Simulation summary

With r²SCAN+rVV10, we obtain for MoO2Cl2 adsorbed on a full inhibitor layer of octylphosphonic acid (bound by OctPO3H2 → PC8H18O3* + ½ H2; 5.9 per nm²), less one molecule per cell, on bare Mo(110) (1.54 nm² cell) (remark: it binds more strongly between the inhibitors; the reference layer relaxed to a lower form) a shortest distance from the molecule's Mo to an inhibitor's H of 3.04 Å, a height of the precursor's Mo above the undisturbed layer's top heavy atom of 0.9 Å and a net Bader charge of the adsorbed molecule of -0.35 e.